DFT results

| Crystal | System | Method | Remark | Quadrupole coupling C_Q of ¹⁷O [MHz] |
|---|---|---|---|---|
| a-InGaZnO4 (cooling rate 3 K/ps) | O atom (bonded to 2 In and 2 Ga at 1.85 to 2.39 Å), no defects, quench #3 | r²SCAN with semicore states | such values missed their lab check; a learned potential made the glass; the sign means little, as η is near 1 | 3.17 |